Calculated properties

compound; functional; result
SnSe(010) (Cmcm)/hexagonal MoTe₂(0001) heterojunction; r2SCAN+rVV10 with HSE06 band edges; "valence band lineup (SnSe measured from MoTe₂) 0.657 eV; conduction band lineup (SnSe measured from MoTe₂) -0.0622 eV"
monoclinic Te₂O₅(100)/rhombohedral CaGa₂As₂(101̄4) heterojunction; r2SCAN+rVV10 with HSE06 band edges; "valence band lineup (Te₂O₅ measured from CaGa₂As₂) -3.32 eV; conduction band lineup (Te₂O₅ measured from CaGa₂As₂) -0.387 eV"
half-Heusler ZrCoBi(110)/orthorhombic GeS(001) heterojunction; r2SCAN+rVV10 with HSE06 band edges; "valence band lineup (ZrCoBi measured from GeS) 0.331 eV; conduction band lineup (ZrCoBi measured from GeS) -0.0618 eV"
hexagonal CdSe(101̄0)/monoclinic V₂O₅(001) heterojunction; r2SCAN+rVV10 with HSE06 band edges; "valence band lineup (CdSe measured from V₂O₅) 2.22 eV; conduction band lineup (CdSe measured from V₂O₅) 0.844 eV"